- In-Ga-Zn oxide (amorphous, 1:3:6 metal atomic ratio), Zn atom (bonded to 3 O and 1 H; to 4 O without the defect; 2.20 Å from the defect) at an O vacancy holding two H (charge 0; as two H on metals; the missing O was bonded to 1 In, 1 Ga and 2 Zn; nearest metals Ga at 1.8 Å, Zn at 1.8 Å, Zn at 2.5 Å, In at 2.9 Å and Zn at 3.5 Å): DFT (r2SCAN) (remark: not checked against measurements; a learned potential made the glass; includes a lasting rearrangement of the glass; with the core hole its sign may differ) initial-state Zn 1s binding energy relative to the average for zinc in the defect-free film 0.74 eV, initial-state zinc 1s core-electron binding energy minus that of the same atom without the defect 1.11 eV
- reaction cyclo[CH2CH2CHCHCH]* → CpH* + H* on Si-terminated tetragonal MoSi2(112): harmonic transition-state theory on RPBE//rev-vdW-DF2 (remark: the surface itself rearranges) log10 of the rate constant of the forward reaction in s⁻¹ at 200 °C 6.3, log10 of the rate constant of the forward reaction in s⁻¹ at 300 °C 7.8, log10 of the rate constant of the forward reaction in s⁻¹ at 400 °C 8.8